Calculations on In2BiP in I-42d with r2SCAN+rVV10 yield a net spin moment of 0.00 μB/atom.
Calculations on BaN2 in C2/c with r²SCAN yield a net spin moment of 0.00 μB/atom.